First-principles data

[DFT-r2SCAN] Ba2Ca7Se3Te6 (Cm, no. 8): harmonic average of the effective mass of holes over crystal directions = 0.417 m_e, energy relative to the composition-weighted average of Ca3SeTe2 and Ba3SeTe2 in their P-3m1 forms = 38.01 meV/atom
[DFT (LDA)] Mg9InGa2 (P4/mmm, no. 123), Si at the Ga position (Si_Ga), 1 in 8 (remark: doubtful: it includes the strain energy of another functional's geometry): ΔE_sub = 0.69 eV
[r2SCANh] H2CuSeO5 (P-1, no. 2), neutral vacancy on the H sublattice (V_H) (site 2 of 2), 36-atom cell (remark: doubtful): theoretical width of the largest electronic gap close to EF = 1.408 eV
[DFT-PBEsol] Au3Ag4 (Immm), (010) surface, 8.2 Å film: vacuum work function = 4.67 eV